Computed values

formula  symmetry  functional  remark  electron effective mass [electron masses]
BaSeI  Immm  TPSS  -  0.92
Pb7S2SeTe4  R3m  LDA  doubtful: the gap is so narrow that the bands may be inverted  0.11
PdSrF6  R-3  r2SCAN  doubtful  3.44
CdZnSr4As4  Cm  r2SCAN  -  0.13
HgLiAgSiS4  I-4  r2SCAN  -  0.26
Al4BAs3P2  R3m  r2SCAN  -  0.14
HfPt2S6  R-3  r2SCAN+D3(BJ)-ATM  -  1.07
YSc2In3TeS5  Cm  PBEsol  -  0.73
Ca6ZrSe8  Fm-3m  r2SCAN  -  0.68
ZnMgNa2As2  P-4m2  HSE12s  -  0.08
AgScSSe  R3m  GAM  doubtful  0.95
In2YCsCl6  R3  r2SCAN  -  1.15
SrBiSbSnO6  R3  TASK  -  1.40
K2HgSe  Fm-3m  r2SCAN  -  0.40
Al5InP3Sb3  P3m1  HSE06  -  0.16
Cd2Na2SSe2  C2/m  optB88-vdW  -  0.17
Al2Ga4PAs5  Pmm2  PBEsol  -  0.07
AuAlS2  R-3m  r2SCAN  -  0.32
TaGaO4  Cmmm  WC  -  0.59
ZrZnO3  R-3  r2SCAN+rVV10  -  2.03
Al5NP3As  Imm2  LDA  -  0.28
InScF4  C2/c  PBEsol  doubtful  2.05
GaHg2CuTe4  I-42m  HSEsol  -  0.05
Li2RbCsSe2  P4mm  PBEsol  -  0.26